Simulation summary

1. YCo₃Si (#119): DFT (r2SCAN) largest atomic moment 1.92 μB, magnetisation 0.64 T, size of the spin polarisation at Fermi level 1 %, lead of parallel spins over the best other order 40 meV per magnetic atom
2. Cr6Se2S7 (Cc): r2SCAN+rVV10 largest atomic moment 2.91 μB, magnetisation 0.80 T, size of the spin polarisation at Fermi level 100 %, lead of parallel spins over the best other order 5 meV per magnetic atom
3. VWCu2 (P21/m): DFT (r2SCAN) (remark: the magnetic order is undecided) largest atomic moment 0.88 μB, magnetisation 0.04 T, size of the spin polarisation at Fermi level 3 %
4. Ca₄NiO₅ (#31): r2SCAN+U largest atomic moment 1.68 μB, magnetisation 0.00 T, lead of parallel spins over the best other order -30 meV per magnetic atom
5. MnZnGe (P4/nmm): DFT (r2SCAN) (remark: the magnetic order is undecided) largest atomic moment 3.34 μB, magnetisation 0.00 T, size of the spin polarisation at Fermi level 0.00 %, lead of parallel spins over the best other order -1.6 meV per magnetic atom
6. CuMgO₂ (#141): r2SCAN+U largest atomic moment 0.69 μB, magnetisation 0.00 T, lead of parallel spins over the best other order -4.1 meV per magnetic atom
7. Ti3Ta3Mn6Ge5Si (Pm): DFT (r2SCAN) largest atomic moment 3.21 μB, magnetisation 0.70 T, size of the spin polarisation at Fermi level 9 %, lead of parallel spins over the best other order 34 meV per magnetic atom
8. TiV₂O₄ (#227): r2SCAN+U largest atomic moment 2.13 μB, magnetisation 0.00 T, lead of parallel spins over the best other order -210 meV per magnetic atom